compound & case & functional & enthalpy relative to the I$\bar{4}$m2 phase [meV atom⁻¹] \\
\hline
zincblende Si$_{0.5}$Sn$_{0.5}$ & at 2 GPa & DFT-r2SCAN & -251.4 \\